First-principles data

- amorphous InGaZnO4 with a low mass density of 4.75 g cm⁻³, O atom (bonded to 2 In and 1 Zn; 3.48 Å from the defect) at interstitial H (charge +1; as a hydroxyl; nearest metals Zn at 2.6 Å, Zn at 2.6 Å and In at 3.1 Å): DFT-r2SCAN (remark: such values missed their lab check; a learned potential made the glass) C_Q (e²qQ/h) of ¹⁷O 4.90 MHz, electric field gradient asymmetry parameter 0.30